MgAl2SnO6 (P-3m1)
functional: rigid-ion Morse (force field)
remark: doubtful: it relaxed to a cell whose proportions differ from the given one's by over 8%
lowest optical phonon at the zone centre (negative if imaginary): 103.3 cm⁻¹

Sr2AsF (R-3m)
functional: HISS
lowest optical phonon at the zone centre (negative if imaginary): -90.95 cm⁻¹

Fe2PbSi (P4/mmm)
functional: DFT-PBEsol
lowest optical phonon at the zone centre (negative if imaginary): 49.88 cm⁻¹

BaLiSeF (P4/nmm)
functional: SevenNet-0 (machine-learned potential)
lowest optical phonon at the zone centre (negative if imaginary): 66.45 cm⁻¹

Ti2FeIr2PdTl2 (P-4m2, tetragonal)
functional: DFT-r2SCAN
lowest optical phonon at the zone centre (negative if imaginary): 71.98 cm⁻¹

ScRh4Al3 (Pmmm, orthorhombic)
functional: PET-OMat-S (machine-learned potential)
lowest optical phonon at the zone centre (negative if imaginary): 105.7 cm⁻¹

HfZr2PdNi3Sb4 (Pm, monoclinic)
functional: SevenNet-l3i5 (machine-learned potential)
lowest optical phonon at the zone centre (negative if imaginary): 38.45 cm⁻¹

CsHTe (P21/m)
functional: DFT-PBEsol
lowest optical phonon at the zone centre (negative if imaginary): 14.37 cm⁻¹
mean electronic relative permittivity: 3.550
long-wavelength refractive index (mean over directions): 1.884

CrNi5 (P4/mmm, tetragonal)
functional: MACE-MPA-0 (machine-learned potential)
lowest optical phonon at the zone centre (negative if imaginary): 106.4 cm⁻¹

Fe2CoNi9 (P4/mmm)
functional: MEAM (force field)
lowest optical phonon at the zone centre (negative if imaginary): 105.0 cm⁻¹

IrAgZnGa (F-43m, cubic)
functional: DFT-r2SCAN
lowest optical phonon at the zone centre (negative if imaginary): 103.5 cm⁻¹

Hg7S2Te5 (R3m)
functional: MACE-MPA-0 (machine-learned potential)
lowest optical phonon at the zone centre (negative if imaginary): 13.94 cm⁻¹

Fe3Se (Cmcm, orthorhombic)
functional: MACE-MPA-0 (machine-learned potential)
lowest optical phonon at the zone centre (negative if imaginary): 69.77 cm⁻¹

Rb3VSeTe3 (R3m, rhombohedral)
functional: DFT-PBEsol
lowest optical phonon at the zone centre (negative if imaginary): 37.11 cm⁻¹

Ni3AuSe (Pm-3m, cubic)
functional: DFT-PBEsol
lowest optical phonon at the zone centre (negative if imaginary): -161.7 cm⁻¹

RhPt3 (Pm-3m, cubic), (001)-plane biaxial strain: +2.4%
functional: DFT-PBEsol
lowest optical phonon at the zone centre (negative if imaginary): 113.2 cm⁻¹

Li3AgAl4O8 (R-3m, rhombohedral)
functional: SevenNet-0 (machine-learned potential)
lowest optical phonon at the zone centre (negative if imaginary): -56.87 cm⁻¹

RbCuMnTe2 (I-4m2)
functional: MACE-MPA-0 (machine-learned potential)
lowest optical phonon at the zone centre (negative if imaginary): 50.21 cm⁻¹

SrPd2Pb2 (P4/nmm)
functional: PET-MAD-S 1.6 (machine-learned potential)
lowest optical phonon at the zone centre (negative if imaginary): -35.15 cm⁻¹

InAl3SbAs3 (P3m1, trigonal)
functional: DFT-PBEsol
lowest optical phonon at the zone centre (negative if imaginary): 37.18 cm⁻¹

W2TiSi2C5 (P3m1, trigonal)
functional: PET-OMat-S (machine-learned potential)
lowest optical phonon at the zone centre (negative if imaginary): 42.45 cm⁻¹

AgMgInTe3 (Cm)
functional: MACE-MPA-0 (machine-learned potential)
lowest optical phonon at the zone centre (negative if imaginary): 29.25 cm⁻¹

MgCd5ZnTe7 (R3m, rhombohedral)
functional: PET-OMAD-S (machine-learned potential)
lowest optical phonon at the zone centre (negative if imaginary): 15.79 cm⁻¹

Pd3Ni3GeSi5 (P4mm, tetragonal)
functional: SevenNet-l3i5 (machine-learned potential)
remark: doubtful: it relaxed to a cell whose proportions differ from the given one's by over 8%
lowest optical phonon at the zone centre (negative if imaginary): 43.61 cm⁻¹